First-principles data

We ran MACE-MPA-0 (machine-learned potential) on Ca(Ba)⁰ in trigonal BaCaAu2As2 in No. 164 (24-site supercell, all Δμ = 0 relative to the elemental phases) and found that its formation enthalpy is 0.4 eV.

When trigonal Ba3Cu4P4 in No. 164 is calculated with DFT (r2SCAN), the electronic DOS in a window of about ±0.4 eV centered on the Fermi energy is 0.405 states/eV per atom.

We ran DFT (r2SCAN) on a (0001) film of Ti4Al3 (about 11 Å thick, with Si for the outermost Al) (remark: doubtful) and found that its electron spin polarization in an energy window around EF is -2.97 % and its maximum atom-resolved spin moment is 1.065 μ_B.

When tetragonal Sc3Pd2Cu in No. 123 is calculated with hybrid DFT (HSE06), the electronic DOS in a window of about ±0.2 eV centered on the Fermi energy is 0.497 states/eV per atom.